Simulation summary

An O atom (bonded to 2 In and 2 Ga at 1.82 to 2.59 Å) in amorphous In-Ga-Zn-O (In:Ga:Zn = 2:2:1) (melt-quench model no. 8, without defects) was studied in LAK on r²SCAN geometries (remark: such values missed their lab check; a learned potential made the glass), where its ¹⁷O quadrupole coupling C_Q (eQV_zz/h) equals 3.14 MHz.
Within HSE06 on r²SCAN geometries, an O atom (bonded to 2 In and 1 Ga at 1.84 to 2.13 Å) in a-InGaZnO4 (cooling rate 3 K/ps) (melt-quench model no. 7, without defects) (remark: such values missed their lab check; a learned potential made the glass) is found to have a ¹⁷O quadrupole coupling C_Q (eQV_zz/h) of 5.41 MHz.
Within LAK on r²SCAN geometries, an O atom (bonded to 3 Ga; 2.63 Å from the defect) at interstitial H (charge -1; as H on metal; nearest metals Ga at 1.6 Å, Ga at 2.1 Å, Ga at 2.8 Å, Ga at 2.8 Å and Ga at 3.5 Å) in amorphous form of Ga2O3 (remark: such values missed their lab check; a learned potential made the glass; usually not the lowest form at this charge) is found to have a ¹⁷O quadrupole coupling C_Q (eQV_zz/h) of 6.18 MHz.
Within LAK on r²SCAN geometries, an O atom (bonded to 3 Ga at 1.83 to 2.16 Å) in amorphous In-Ga-Zn-O (In:Ga:Zn = 1:4:1) (melt-quench model no. 1, without defects) (remark: such values missed their lab check; a learned potential made the glass) is found to have a ¹⁷O quadrupole coupling C_Q (eQV_zz/h) of -4.29 MHz.
Within r²SCAN with semicore states, an O atom (bonded to 1 In, 1 Ga and 2 Zn at 1.87 to 2.25 Å) in amorphous In-Ga-Zn oxide (In:Ga:Zn = 1:1:2) (defect-free, quenched sample 6) (remark: such values missed their lab check; a learned potential made the glass) is found to have a ¹⁷O quadrupole coupling C_Q (eQV_zz/h) of -2.84 MHz.
Within r²SCAN, an O atom (bonded to 2 Ga and 1 Zn; 3.17 Å from the defect) at interstitial H (charge +1; as a hydroxyl; nearest metals Zn at 2.4 Å, Ga at 2.4 Å, In at 2.7 Å, Zn at 3.1 Å and In at 3.1 Å) in amorphous In-Ga-Zn-O (In:Ga:Zn = 1:3:2) (remark: such values missed their lab check; a learned potential made the glass) is found to have a ¹⁷O quadrupole coupling C_Q (eQV_zz/h) of 5.14 MHz and a ηQ of 0.44.
An O atom (bonded to 2 In and 1 Ga at 1.93 to 2.13 Å) in amorphous In-Ga oxide (In:Ga = 1:1) (defect-free, quenched sample 3) was studied in r²SCAN with semicore states (remark: such values missed their lab check; a learned potential made the glass), where its ¹⁷O quadrupole coupling C_Q (eQV_zz/h) equals 5.62 MHz.
Within HSE06 on r²SCAN geometries, an O atom (bonded to 3 Ga and 1 Zn; to 2 Ga and 1 Zn without the defect; 2.59 Å from the defect) at interstitial H (charge -1; as H on metal; nearest metals Ga at 1.7 Å, Ga at 1.7 Å, Ga at 2.8 Å, Ga at 3.1 Å and Zn at 3.3 Å) in amorphous In-Ga-Zn-O (In:Ga:Zn = 2:1:1) (remark: such values missed their lab check; a learned potential made the glass; usually not the lowest form at this charge) is found to have a ¹⁷O quadrupole coupling C_Q (eQV_zz/h) of -3.91 MHz.
Within LAK on r²SCAN geometries, an O atom (bonded to 1 Ga and 2 Zn; 3.25 Å from the defect) at an O vacancy holding one H (charge -1; as H on metal; the missing O was bonded to 1 In and 2 Zn; nearest metals Zn at 1.8 Å, In at 2.1 Å, Zn at 2.8 Å, Zn at 2.8 Å and Zn at 3.0 Å) in amorphous In-Ga-Zn oxide (In:Ga:Zn = 1:3:6) (remark: such values missed their lab check; a learned potential made the glass; it may ionize in a larger cell; metals trap two of the electrons, and in HSE06 such forms are almost never as stable as charge +1) is found to have a ¹⁷O quadrupole coupling C_Q (eQV_zz/h) of 4.88 MHz.
An O atom (bonded to 2 In, 1 Ga and 1 Zn; 2.92 Å from the defect) at an O vacancy holding one H (charge -1; as H on metal; the missing O was bonded to 3 In; nearest metals Ga at 1.6 Å, In at 2.1 Å, In at 2.1 Å, In at 2.2 Å and In at 3.9 Å) in amorphous In-Ga-Zn-O (In:Ga:Zn = 10:1:1) was studied in r²SCAN (remark: such values missed their lab check; a learned potential made the glass; it may ionize in a larger cell; metals trap two of the electrons, and in HSE06 such forms are almost never as stable as charge +1), where its ¹⁷O quadrupole coupling C_Q (eQV_zz/h) equals 2.50 MHz and its ηQ equals 0.34.
An O atom (bonded to 3 In at 2.14 to 2.21 Å) in amorphous In-Ga-Zn-O (In:Ga:Zn = 5:1:6) (melt-quench model no. 2, without defects) was studied in LAK on r²SCAN geometries (remark: such values missed their lab check; a learned potential made the glass), where its ¹⁷O quadrupole coupling C_Q (eQV_zz/h) equals -1.03 MHz.
An O atom (bonded to 4 In; 3.45 Å from the defect) at interstitial H (charge -1; as a hydroxyl; nearest metals In at 2.7 Å, In at 2.9 Å, In at 2.9 Å, In at 3.0 Å and In at 3.2 Å) in amorphous form of In2O3 was studied in HSE06 on r²SCAN geometries (remark: such values missed their lab check; a learned potential made the glass; the structure isn't a minimum in HSE06; it may ionize in a larger cell; metals trap two of the electrons, and in HSE06 such forms are almost never as stable as charge +1; includes a lasting rearrangement of the glass), where its ¹⁷O quadrupole coupling C_Q (eQV_zz/h) equals 2.71 MHz.
An O atom (bonded to 2 In, 1 Ga and 1 Zn at 1.85 to 2.34 Å) in amorphous In-Ga-Zn-O (In:Ga:Zn = 5:1:3) (melt-quench model no. 1, without defects) was studied in HSE06 on r²SCAN geometries (remark: such values missed their lab check; a learned potential made the glass), where its ¹⁷O quadrupole coupling C_Q (eQV_zz/h) equals -2.86 MHz.
Within HSE06 on r²SCAN geometries, an O atom (bonded to 2 In and 2 Zn; 3.11 Å from the defect) at an O vacancy (charge 0; the missing O was bonded to 2 In and 2 Zn; nearest metals Zn at 1.8 Å, In at 1.9 Å, Zn at 2.2 Å, In at 2.5 Å and In at 2.9 Å) in amorphous In-Ga-Zn-O (In:Ga:Zn = 2:1:2) (remark: such values missed their lab check; a learned potential made the glass; it may ionize in a larger cell) is found to have a ¹⁷O quadrupole coupling C_Q (eQV_zz/h) of -2.49 MHz.
Within LAK on r²SCAN geometries, an O atom (bonded to 1 In and 3 Zn; 2.89 Å from the defect) at an O vacancy (charge 0; the missing O was bonded to 3 In and 1 Zn; nearest metals In at 1.8 Å, Zn at 1.8 Å, In at 2.5 Å, In at 3.1 Å and Zn at 3.6 Å) in amorphous In-Ga-Zn oxide (In:Ga:Zn = 4:2:3) (remark: such values missed their lab check; a learned potential made the glass; the sign means little, as η is near 1) is found to have a ¹⁷O quadrupole coupling C_Q (eQV_zz/h) of -1.50 MHz.
Within HSE06 on r²SCAN geometries, an O atom (bonded to 1 Ga and 3 Zn; 3.20 Å from the defect) at an O vacancy holding one H (charge -1; as H on metal; the missing O was bonded to 1 Ga and 2 Zn; nearest metals Zn at 1.8 Å, Zn at 2.1 Å, Zn at 2.7 Å, Zn at 2.7 Å and Ga at 2.9 Å) in amorphous Ga-Zn oxide (Ga:Zn = 1:5) (remark: such values missed their lab check; a learned potential made the glass; metals trap two of the electrons, and in HSE06 such forms are almost never as stable as charge +1) is found to have a ¹⁷O quadrupole coupling C_Q (eQV_zz/h) of -3.48 MHz.